Simulation summary

Calculations on Cs₄Pb₉ (I4mm) with r2SCAN with spin-orbit coupling yield a r²SCAN conduction-band-edge Rashba constant of 1.11 eV Å, a single-axis share of the spin texture at the conduction band minimum in r²SCAN of 50 %, an overall weight of one spin axis in the CB-edge spin texture with the r2SCAN meta-GGA of 50 % and a valence-band-edge valley splitting calculated with r²SCAN of 0.000 meV.

With r2SCAN with spin-orbit coupling, we obtain for BiTeI (P3m1) a r²SCAN conduction-band-edge Rashba constant of 3.03 eV Å, a single-axis share of the spin texture at the conduction band minimum in r²SCAN of 50 %, an overall weight of one spin axis in the CB-edge spin texture with the r2SCAN meta-GGA of 50 % and a valence-band-edge valley splitting calculated with r²SCAN of 0.000 meV.

Calculations on GaAlTe₂ (Cm) with r2SCAN with spin-orbit coupling yield a r²SCAN conduction-band-edge Rashba constant of 0.26 eV Å, a single-axis share of the spin texture at the conduction band minimum in r²SCAN of 54 %, an overall weight of one spin axis in the CB-edge spin texture with the r2SCAN meta-GGA of 53 % and a valence-band-edge valley splitting calculated with r²SCAN of 0.000 meV.

With r2SCAN with spin-orbit coupling, we obtain for RaCdSiTe₄ (I4̄) a r²SCAN conduction-band-edge Rashba constant of 0.08 eV Å, a single-axis share of the spin texture at the conduction band minimum in r²SCAN of 50 %, an overall weight of one spin axis in the CB-edge spin texture with the r2SCAN meta-GGA of 50 % and a valence-band-edge valley splitting calculated with r²SCAN of 0.000 meV.

Calculations on Tl₂HgSe₄ (Cmc2₁) with r2SCAN with spin-orbit coupling yield a r²SCAN conduction-band-edge Rashba constant of 0.86 eV Å, a single-axis share of the spin texture at the conduction band minimum in r²SCAN of 58 %, an overall weight of one spin axis in the CB-edge spin texture with the r2SCAN meta-GGA of 57 % and a valence-band-edge valley splitting calculated with r²SCAN of 0.000 meV.